First-principles data

Au6SrSi2 (P4/mmm) was studied in r²SCAN, where its Vzz at the Sr nucleus equals -2.07 ×10²¹ V/m², its EFG asymmetry (Sr) equals 0.00, its magnitude of the Sr quadrupole coupling constant equals 15.2 MHz, its frequency of the uppermost Sr NQR line equals 2.54 MHz, its Vzz at the Si nucleus equals 1.46 ×10²¹ V/m² and its EFG asymmetry (Si) equals 0.00.